Calculated properties

Task: estimate the B3PW91 result for Ag2HgSnS2Se2 (Cm) (remark: doubtful).
Answer: k (589 nm) 0.455

Task: estimate the OFR2 result for YLu2Au3 (P4/mmm) (remark: doubtful).
Answer: k (589 nm) 2.365

Task: estimate the DFT-r2SCAN result for Ca3In3Sn2VO14 (P321) (remark: doubtful).
Answer: k (589 nm) 0.162

Task: estimate the DFT-PBEsol result for Ca3Ga3Sn2VO14 (P321) (constrained to the Ca3Al3Sn2VO14 lattice) (remark: doubtful).
Answer: k (589 nm) 0.222

Q: What does DFT-PBEsol give for MoRu5 (Cmmm) (at 6 GPa) (remark: doubtful: two programs disagree under PBEsol)?
A: The k (589 nm) is 5.387 and the k (193 nm) is 2.624.

Q: What does DFT-PBEsol give for Ti6ScInN2 (P4/mmm) (remark: doubtful: two programs disagree under PBEsol)?
A: The k (589 nm) is 2.659.

Task: estimate the DFT-HSE06 result for Ag3CuS2 (I4_1/a) (+1.6% (001) biaxial strain, out-of-plane dimension fixed) (remark: doubtful).
Answer: k (589 nm) 0.050

Task: estimate the MS1 result for YLuN2 (P-3m1) (8 GPa) (remark: doubtful).
Answer: k (589 nm) 0.843

Q: What does DFT-r2SCAN give for CoV2Si2 (P4/mbm) (remark: doubtful: two programs disagree under PBEsol)?
A: The k (589 nm) is 3.067.

Q: What does B1WC give for In3PAsSb (Pm) (uniaxial [100] strain of -2.4%) (remark: doubtful)?
A: The k (589 nm) is 0.639.

Task: estimate the DFT-r2SCAN result for BeHg2Te3 (Cmc21) (remark: doubtful: two programs disagree under PBEsol).
Answer: k (589 nm) 0.684

Q: What does mBEEF give for In5GaAs3Sb3 (Pmm2) (under biaxial strain of +1.5% in the (100) plane) (remark: doubtful)?
A: The k (589 nm) is 1.443.

Task: estimate the DFT-PBEsol result for HfTa4C3N (Cm) (remark: doubtful: two programs disagree under PBEsol).
Answer: k (589 nm) 3.672 and k (193 nm) 1.931

Task: estimate the DFT-HSE06 result for In4AlP4Sb (Imm2) (under biaxial strain of +3% in the (001) plane) (remark: doubtful).
Answer: k (589 nm) 0.346

Task: estimate the DFT-PBEsol result for Sc4FePt (P4/mmm) (remark: doubtful).
Answer: k (589 nm) 2.701

Q: What does DFT-r2SCAN give for Sr2Ca2AsBiO (I4mm) (under biaxial strain of -3% in the (110) plane) (remark: doubtful)?
A: The k (589 nm) is 0.230.

Task: estimate the DFT-PBEsol result for ScPbIO6 (P312) (remark: doubtful: two programs disagree under PBEsol).
Answer: k (589 nm) 0.497

Task: estimate the TPSS result for magnesium orthogermanate (C2/m) (constrained to the Mg2SnO4 lattice).
Answer: k (589 nm) 0.000

Q: What does DFT-r2SCAN give for Hf4InC3 (P63/mmc) (remark: doubtful: two programs disagree under PBEsol)?
A: The k (589 nm) is 2.786.

Task: estimate the DFT-PBEsol result for PdAuSn (F-43m).
Answer: k (589 nm) 2.912, k (193 nm) 1.748 and wavenumber of the lowest-lying optical phonon at the Brillouin zone centre (negative if imaginary) 112.8 cm^-1

Q: What does rev-vdW-DF2 give for TiSe5 (Cmcm) (under biaxial strain of +2.4% in the (010) plane) (remark: doubtful)?
A: The k (589 nm) is 2.321.

Task: estimate the DFT-r2SCAN result for CrRuFeGa (F-43m) (constrained to the CrRuFeAl lattice) (remark: doubtful: two programs disagree under PBEsol).
Answer: k (589 nm) 3.944

Q: What does DFT-HSE06 give for B7N2P5 (I-4m2) (remark: doubtful)?
A: The k (589 nm) is 0.044.

Task: estimate the DFT-PBEsol result for CuCd2GaS4 (Pmn2_1) (remark: doubtful).
Answer: k (589 nm) 0.293

Task: estimate the DFT-PBEsol result for Ba2CdPBi (Cmc21) (remark: doubtful).
Answer: k (589 nm) 1.796

Q: What does rev-vdW-DF2 give for lutetium sulfide (Pnma) (constrained to the Sb2S3 lattice) (remark: doubtful)?
A: The k (589 nm) is 0.128.

Task: estimate the DFT-r2SCAN result for Nb3WCN2 (Imm2) (remark: doubtful: two programs disagree under PBEsol).
Answer: k (589 nm) 3.679

Task: estimate the DFT-r2SCAN result for Lu3ScSb4 (Pm-3m) (uniaxial [111] strain of -3%) (remark: doubtful).
Answer: k (589 nm) 1.793

Task: estimate the DFT-PBEsol result for In2Al2PAs3 (Cmmm) (remark: doubtful).
Answer: k (589 nm) 2.498

Q: What does DFT-HSE06 give for BaCu2GeS4 (I-42m) (remark: doubtful: two programs disagree under PBEsol)?
A: The k (589 nm) is 0.000 and the refractive index at a wavelength of 193 nm is 2.608.

Task: estimate the DFT (LDA) result for Zn8SeTe7 (Pmm2) (remark: doubtful).
Answer: k (589 nm) 0.332 and k (193 nm) 2.465

Q: What does DFT (LDA) give for SrRhHgGa2 (P4/mmm) (remark: doubtful)?
A: The k (589 nm) is 2.615.